{"formula": "(100) HfSnO4 surface", "sg": "Cmmm", "case": "6.8 Å film", "xc": "DFT (PBEsol)", "ionization potential [eV]": 7.73}
{"formula": "Pt2SSe3", "sg": "Cm", "case": "2D sheet, 2 layers", "xc": "rev-vdW-DF2", "remark": "doubtful", "ionization potential [eV]": 5.54}
{"formula": "(010) Cd2ZnTe3 surface", "sg": "Imm2", "case": "20.2 Å film", "xc": "DFT (PBEsol)", "ionization potential [eV]": 5.15}
{"formula": "thallium bismuth ditelluride (TlBiTe2)", "sg": "R-3m", "case": "(10-10) surface plane, 5.3 Å film", "xc": "RPBE", "ionization potential [eV]": 4.50}
{"formula": "yttrium orthocobaltite (YCoO3)", "sg": "R-3c", "case": "(11-20) surface plane, 10.7 Å film", "xc": "DFT-LDA", "ionization potential [eV]": 5.55}
{"formula": "AlSb", "sg": "F-43m", "case": "(110) surface, 19.8 Å film", "xc": "rSCAN", "ionization potential [eV]": 5.10, "experiment": "ionisation energy = 5.15 eV (single crystal, (110) face, photoelectric threshold)"}
{"formula": "(100) tetragonal zirconium oxide surface", "case": "12.7 Å film", "xc": "HSE06 hybrid DFT", "ionization potential [eV]": 6.57}
{"formula": "(100) theta-aluminium oxide surface", "case": "17.4 Å film", "xc": "MS2", "ionization potential [eV]": 6.94}
{"formula": "(100) Sr2HfTiO6 surface", "sg": "I4/m", "case": "5.6 Å film", "xc": "DFT (PBE)", "ionization potential [eV]": 5.33}
{"formula": "Al4TeSeS2", "case": "2D sheet", "xc": "BLYP+D3(BJ)", "remark": "doubtful", "ionization potential [eV]": 5.14}
{"formula": "zinc monoselenide (ZnSe)", "case": "(110)-oriented slab, about 12 Å thick", "xc": "WC", "ionization potential [eV]": 5.59}
{"formula": "(100) Ba2SnPbO6 surface", "sg": "I4/m", "case": "8.9 Å film", "xc": "r2SCAN meta-GGA", "ionization potential [eV]": 6.12}